According to rev-vdW-DF2, a van der Waals bilayer of WSSe in AbA BcB registry with the S sides of its two S-W-Se layers facing each other (under +2% biaxial strain, stacking listed bottom to top, anions in uppercase) (remark: not checked against measurements) has a VBM energy with the top-side vacuum level set to zero of -4.695 eV and an energy of the conduction band bottom with the top-side vacuum level set to zero of -3.939 eV.
According to LDA, a bilayer of ZrSSe (Se-Zr-S from the bottom) on ZrSSe (S-Zr-Se from the bottom) in AbC BcA stacking (anion positions in capital letters, lowest atomic plane first) (remark: not checked against measurements) has a VBM energy with the top-side vacuum level set to zero of -5.831 eV and an energy of the conduction band bottom with the top-side vacuum level set to zero of -5.486 eV.
According to rev-vdW-DF2 with spin-orbit coupling, a bilayer of GaSe-type GaInS2 (S-Ga-In-S from the bottom) in AbbA BaaB stacking (anion positions in capital letters, lowest atomic plane first) (remark: not checked against measurements) has a VBM energy at 0.21 of the way from Γ to K, with the vacuum level above the slab set to zero of -6.553 eV, a fraction of the VBM state localized on layer 1 from the bottom of 28 %, a fraction of the VBM state localized on layer 2 from the bottom of 72 %, a vacuum-aligned CBM at the Gamma point (top-side vacuum reference) of -5.216 eV, a CBM weight on layer 1 from the bottom of 76 % and a CBM weight on layer 2 from the bottom of 24 %.
According to HSE06 on r2SCAN+rVV10 geometries, an antiparallel bilayer of GaSe-type InTe in AbbA CbbC stacking (sites lettered from the bottom, anions in capitals) (remark: not checked against measurements) has a VBM energy at 0.12 of the way from Γ to K, with the vacuum level above the slab set to zero of -5.465 eV, a fraction of the VBM state localized on layer 1 from the bottom of 50 %, a fraction of the VBM state localized on layer 2 from the bottom of 50 %, a vacuum-aligned CBM at the Gamma point (top-side vacuum reference) of -3.756 eV, a CBM weight on layer 1 from the bottom of 50 % and a CBM weight on layer 2 from the bottom of 50 %.
At the HSE06 on r2SCAN+rVV10 geometries level, a single PtS2 sheet on a polar monolayer Al2Te3 substrate of the α-In2Se3 structure type ((2×2)/(√3×√3)R30° supercell, polar layer strained to match, polarization pointing toward PtS2 on its tetrahedral side) (remark: not checked against measurements) shows a valence band maximum relative to the vacuum above (at 0.40 of the way from Γ to K in the supercell's folded zone) of -4.692 eV, a fraction of the VBM state localized on layer 1 from the bottom of 100 %, a fraction of the VBM state localized on layer 2 from the bottom of 0.00 %, a conduction band minimum relative to the vacuum above (at 0.92 of the way from Γ to M in the supercell's folded zone) of -4.366 eV, a CBM weight on layer 1 from the bottom of 2 % and a CBM weight on layer 2 from the bottom of 98 %.
At the r2SCAN+rVV10 level, single-layer WS2 on top of polar single-layer α-In2Se3 (√7×√7 on 2×2 cells, rotated by 19°, the polar layer strained to fit, the polar layer's dipole towards WS2, which lies on its fourfold side) (remark: not checked against measurements) shows a VBM vs. top-side vacuum level at K (supercell, folded BZ) of -5.616 eV, a fraction of the VBM state localized on layer 1 from the bottom of 100 %, a fraction of the VBM state localized on layer 2 from the bottom of 0.00 %, a lowest conduction band energy (at Γ of the folded supercell zone) minus the top vacuum energy of -4.541 eV, a CBM weight on layer 1 from the bottom of 92 % and a CBM weight on layer 2 from the bottom of 8 %.
At the rev-vdW-DF2 level, a parallel bilayer of GaS in AbbA BccB stacking (at +2% biaxial strain, sites lettered from the bottom, anions in capitals) (remark: not checked against measurements) shows a VBM energy with the top-side vacuum level set to zero of -6.052 eV and an energy of the conduction band bottom with the top-side vacuum level set to zero of -4.463 eV.
According to r2SCAN+rVV10, a bilayer of WSiGeN4 (N-Ge-N-W-N-Si-N from the bottom) on WSiGeN4 (N-Si-N-W-N-Ge-N from the bottom) in AbBcBbA BaAcAaB stacking (anion positions in capital letters, lowest atomic plane first) (remark: not checked against measurements) has a zone-center VBM energy with the top-side vacuum level set to zero of -4.922 eV, a fraction of the VBM state localized on layer 1 from the bottom of 50 %, a fraction of the VBM state localized on layer 2 from the bottom of 50 %, a CBM energy at the K point referenced to the top-surface vacuum level of -3.246 eV, a CBM weight on layer 1 from the bottom of 50 % and a CBM weight on layer 2 from the bottom of 50 %.
According to LDA, a two-layer PtSSe on ZrS2 heterostructure in the AbC BaC stacking, with S-Pt-Se sequence from the bottom in the top layer (site order bottom to top, uppercase = anion, coherently strained layers) (remark: not checked against measurements) has a VBM energy with the top-side vacuum level set to zero of -5.530 eV and an energy of the conduction band bottom with the top-side vacuum level set to zero of -5.137 eV.
According to HSE06 on r2SCAN+rVV10 geometries, a bilayer of α-In2Se3-type Al2Te3 (fourfold side down) on α-In2Se3-type Al2Te3 (fourfold side up) in AcBbA BaAcB stacking (anion positions in capital letters, lowest atomic plane first) (remark: not checked against measurements) has a VBM vs. upper vacuum level (at 0.30 of Γ→M) of -6.034 eV, a fraction of the VBM state localized on layer 1 from the bottom of 50 %, a fraction of the VBM state localized on layer 2 from the bottom of 50 %, an E_CBM − E_vac(top) at 0.91 of the way from Γ to M of -4.696 eV, a CBM weight on layer 1 from the bottom of 50 % and a CBM weight on layer 2 from the bottom of 50 %.
At the HSE06 on r2SCAN+rVV10 geometries level, a bilayer of BiTeCl (Te-Bi-Cl from the bottom) in AbC BcA stacking (sites lettered from the bottom, anions in capitals) (remark: not checked against measurements) shows a VBM energy at 0.24 of the way from Γ to K, with the vacuum level above the slab set to zero of -7.373 eV, a fraction of the VBM state localized on layer 1 from the bottom of 4 %, a fraction of the VBM state localized on layer 2 from the bottom of 96 %, a vacuum-aligned CBM at the Gamma point (top-side vacuum reference) of -5.860 eV, a CBM weight on layer 1 from the bottom of 95 % and a CBM weight on layer 2 from the bottom of 5 %.
According to LDA, a monolayer of TiOI2 isostructural with NbOI2 (polar input structure, geometry optimized) (remark: not checked against measurements; rough, as the gap is nearly or fully closed) has a VBM energy with the top-side vacuum level set to zero of -5.224 eV and an energy of the conduction band bottom with the top-side vacuum level set to zero of -5.306 eV.
According to optB86b-vdW, a bilayer of GaSe-type GaInS2 (S-Ga-In-S from the bottom) on SnSe2 in AbC BaaB stacking (site order bottom to top, uppercase = anion, coherently strained layers) (remark: not checked against measurements) has a VBM energy with the top-side vacuum level set to zero of -6.292 eV and an energy of the conduction band bottom with the top-side vacuum level set to zero of -5.675 eV.
According to LDA, a bilayer of GaSe-type Ga2SSe (S-Ga-Ga-Se from the bottom) on H-MoTe2 in AbA CbbC stacking (site order bottom to top, uppercase = anion, coherently strained layers) (remark: not checked against measurements) has a VBM energy with the top-side vacuum level set to zero of -5.013 eV and an energy of the conduction band bottom with the top-side vacuum level set to zero of -3.960 eV.
At the HSE06 on r2SCAN+rVV10 geometries level, a bilayer of GaSe-type Ga2SSe (S-Ga-Ga-Se from the bottom) on SnS2 in AbC BccB stacking (site order bottom to top, uppercase = anion, coherently strained layers) (remark: not checked against measurements) shows a VBM energy at 0.21 of the way from Γ to K, with the vacuum level above the slab set to zero of -6.381 eV, a fraction of the VBM state localized on layer 1 from the bottom of 7 %, a fraction of the VBM state localized on layer 2 from the bottom of 93 %, a CBM at M vs. vacuum (top surface) of -4.749 eV, a CBM weight on layer 1 from the bottom of 98 % and a CBM weight on layer 2 from the bottom of 2 %.
At the rev-vdW-DF2 with spin-orbit coupling level, a bilayer of GaSe-type Ga2SeTe (Te-Ga-Ga-Se from the bottom) on GaSe-type Ga2SeTe (Se-Ga-Ga-Te from the bottom) in AbbA CbbC stacking (sites lettered from the bottom, anions in capitals) (remark: not checked against measurements) shows a zone-center VBM energy with the top-side vacuum level set to zero of -5.334 eV, a fraction of the VBM state localized on layer 1 from the bottom of 50 %, a fraction of the VBM state localized on layer 2 from the bottom of 50 %, a vacuum-aligned CBM at the Gamma point (top-side vacuum reference) of -4.616 eV, a CBM weight on layer 1 from the bottom of 50 % and a CBM weight on layer 2 from the bottom of 50 %.